First-principles data

According to harmonic transition-state theory on optB88-vdW//rev-vdW-DF2, the reaction Mo(N(CH3)2)4* → Mo(N(CH3)2)3* + N(CH3)2* on Mo(110) precovered with 11.4 O per nm² (1.75 nm² cell) (remark: the same calculation in rev-vdW-DF2 missed its lab check on clean surfaces' barriers; the layer has a lower arrangement that the search missed; the saddle has no imaginary mode on a rigid slab; the layer rearranges into a higher form than its reference, and a lower one may exist; getting through the layer probably has a higher barrier; may be too fast, as any rise to the separated fragments isn't counted) has a log10 of the probability of reaction per impinging gas molecule at 300 °C, provided the layer does not block it of 0.0.

At the harmonic transition-state theory on rev-vdW-DF2 level, the reaction Ru(cymene)(chd)* → Ru(cyclo[C(CH(CH3)2)CHCHC(CH2)CHCH])(chd)* + H* on Ru(0001) precovered with 10.1 H per nm² (1.59 nm² cell, chd: 1,3-cyclohexadiene, cymene: p-cymene) (remark: this method missed its lab check on clean surfaces' barriers; the search may have missed a lower arrangement of the layer; any barrier to entering the layer is left out; may be too fast, as any rise to the separated fragments isn't counted) shows a log10 of the probability of reaction per impinging gas molecule at 300 °C, provided the layer does not block it of 0.0.

At the harmonic transition-state theory on r2SCAN+rVV10//rev-vdW-DF2 level, Ni/Si-terminated NiSi(111): SiCl3OC(CH3)(CHC(CH3)(O))* -> SiCl2OC(CH3)(CHC(CH3)(O))* + Cl* (remark: the same calculation in rev-vdW-DF2 missed its lab check on barriers; the saddle is mainly another motion than the bond's breaking) shows a base-10 logarithm of the reactive sticking coefficient at 300 °C of 0.0.

At the harmonic transition-state theory on optB88-vdW//rev-vdW-DF2 level, the reaction Ni(acac)2* → Ni(CH3C(O)CC(CH3)O)(acac)* + H* on Al/Ni-terminated NiAl(110) precovered with 1.2 acac per nm² (1.64 nm² cell, acac: acetylacetonate) (remark: the same calculation in rev-vdW-DF2 missed its lab check on clean surfaces' barriers; any barrier to entering the layer is left out; may be too fast, as any rise to the separated fragments isn't counted) shows a log10 of the probability of reaction per impinging gas molecule at 300 °C, provided the layer does not block it of -3.1.

At the harmonic transition-state theory on r2SCAN+rVV10//rev-vdW-DF2 level, the reaction (CH3)2NNH2* → N(CH3)2* + NH2* on Ir(111) precovered with 9.7 F per nm² (1.03 nm² cell) (remark: the same calculation in rev-vdW-DF2 missed its lab check on clean surfaces' barriers; the barrier may be too low, as DFT didn't follow the whole path; any barrier to entering the layer is left out) shows a log10 of the probability of reaction per impinging gas molecule at 300 °C, provided the layer does not block it of 0.0.

At the harmonic transition-state theory on rev-vdW-DF2 level, Si2H6* → SiH3SiH2* + H* on Si-terminated tetragonal MoSi2(112) with 16.9 preadsorbed Si atoms/nm² (1.24 nm² cell) (remark: this method missed its lab check on clean surfaces' barriers; the layer has a lower arrangement that the search missed; the surface itself rearranges; counts from the reactant's rearranged layer) shows a base-10 logarithm of the reactive sticking coefficient at 300 °C of -1.8.

At the harmonic transition-state theory on optB88-vdW//rev-vdW-DF2 level, TiI4* → TiI3* + I* on Si-terminated C54-TiSi2(111) with 10.3 Cl/nm² preadsorbed (1.36 nm² cell) (remark: the same calculation in rev-vdW-DF2 missed its lab check on clean surfaces' barriers; the layer has a lower arrangement that the search missed; the surface itself rearranges; counts from the reactant's rearranged layer; the top may be too high, as its layer is in a higher form than the reactant's; may include a further rebuilding of the surface; may be too fast, as any rise to the separated fragments isn't counted) shows a log10 of the probability of reaction per impinging gas molecule at 300 °C, provided the layer does not block it of -10.8.

At the harmonic transition-state theory on r2SCAN+rVV10//rev-vdW-DF2 level, O2(ads) → 2 O(ads) on Rh(111) with 6.0 preadsorbed Cl atoms per nm² (1.01 nm² cell) (remark: the same calculation in rev-vdW-DF2 missed its lab check on clean surfaces' barriers; any barrier to entering the layer is left out; the slab's lower magnetic state isn't used) shows a log10 of the probability of reaction per impinging gas molecule at 300 °C, provided the layer does not block it of 0.0.

According to harmonic transition-state theory on optB88-vdW//rev-vdW-DF2, the reaction Al(Cp)* → Al* + (Cp)* on Al-terminated θ-CuAl2(001) precovered with 10.9 Al per nm² (1.46 nm² cell) (remark: the same calculation in rev-vdW-DF2 missed its lab check on clean surfaces' barriers) has a base-10 logarithm of the reactive sticking coefficient at 300 °C of 0.0.

According to harmonic transition-state theory on rev-vdW-DF2, the reaction Ti(CH3CH(CH3)O)4* → Ti(CH3CH(CH3)O)3(CH3C(CH3)O)* + H* on Al-terminated Al3Ti(110) precovered with 5.9 CH3 per nm² (1.87 nm² cell) (remark: this method missed its lab check on clean surfaces' barriers; the barrier may be too low, as DFT didn't follow the whole path; may be too fast, as any rise to the separated fragments isn't counted) has a log10 of the probability of reaction per impinging gas molecule at 300 °C, provided the layer does not block it of -19.4.